Calculations on Au1 Cu1 Rh1 Zn1(110) surface (F-43m) (6.4 Å film) with DFT-HSE06 yield a density of states within about 0.2 eV of the Fermi level of 0.252 states/eV per atom.
Calculations on Ga2 Mg3 Pd3(001) surface (Cmcm) (6.5 Å film) with DFT-r2SCAN (remark: doubtful) yield a density of states within about 0.2 eV of the Fermi level of 0.283 states/eV per atom.
With r2SCAN+SOC, we obtain for Ga1 Ge3 Ti2 (Amm2) a density of states within about 0.2 eV of the Fermi level of 0.309 states/eV per atom.
With DFT-HSE06, we obtain for Al1 Ga2(001) surface (P4/mmm) (12.2 Å film) (remark: doubtful) a density of states within about 0.2 eV of the Fermi level of 0.324 states/eV per atom.
Calculations on HfTi2Sb (Cmcm) with MS1 yield a density of states within about 0.2 eV of the Fermi level of 0.753 states/eV per atom.
Calculations on Mg5 Zn1(110) surface (P4/mmm) (11.2 Å film) with rev-vdW-DF2 yield a density of states within about 0.2 eV of the Fermi level of 0.498 states/eV per atom.
With WC, we obtain for Cu3 Pd1(10-10) surface (P63/mmc) (9.0 Å film) a density of states within about 0.2 eV of the Fermi level of 0.298 states/eV per atom.
Calculations on a (010) film of Sc3In2Se6 (about 12 Å thick (on the ordered crystal's own axes), with Al for the outermost In) with DFT-r2SCAN yield a density of states within about 0.2 eV of the Fermi level of 0.268 states/eV per atom.